When fluorine replacing oxygen adjacent to carbon replacing aluminum in alpha-Al<sub>2</sub>O<sub>3</sub> in R-3c (charge 0) is calculated with r2SCAN, the net atomic charge from Bader analysis for one Al atom 2.7 Å from the center of the defect is 2.52 e, the net atomic charge from Bader analysis for one Al atom 3.3 Å from the center of the defect is 2.52 e, the net atomic charge from Bader analysis for one O atom 3.3 Å from the center of the defect is -1.67 e, the q<sub>Bader</sub>(Al) averaged over 2 atoms 3.6 Å from the defect center is 2.50 e, the q<sub>Bader</sub>(O) averaged over 3 atoms 3.7 Å from the defect center is -1.67 e and the net atomic charge from Bader analysis for one O atom 3.8 Å from the center of the defect is -1.67 e.
We ran r²SCAN on r²SCAN+rVV10 geometries on a surface Al atom (bonded to 8 Ni and 6 Al; 2.1 Å below the surface's top heavy atom; one of 8 alike) of NiAl(110) (clean surface) and found that its Al Bader charge (ground state) is 1.92 e and its Bader charge on core-ionised Al, counting the hole's positive charge is 0.10 e.